Calculated properties

iron cobalt silicide (FeCoSi) (P-62m), (10-10) face, 15.2 Å film by HISS (remark: doubtful) => work function 4.3 eV
hexagonal Pt3Zr(0001) surface, 20.8 Å film by r2SCAN+D3(BJ)+SOC => work function 5.0 eV
Ta5Nb4Pt intermetallic, thin film exposing the (110) face, about 9 Å thick ({110} on the underlying cubic axes), with Hf for the outermost Nb by HSE => work function 4.6 eV
YIn6 intermetallic, thin film exposing the (100) face, about 10 Å thick by HSE => work function 3.9 eV
CuGe2As3(010) surface (Imm2), 17.7 Å film by r2SCAN+SOC => work function 4.7 eV
niobium silver tin carbide (Nb4AgSnC2) (P-6m2), (11-20) face, 4.8 Å film by DFT-LDA => work function 4.2 eV
cesium sodium antimonide (CsNaSb) (I4/mmm), (100) face, 5.5 Å film by r2SCAN+rVV10 => work function 1.7 eV
Mn3Ni2 (P4/mmm), (101) surface, 10.8 Å film by HSEsol => work function 3.6 eV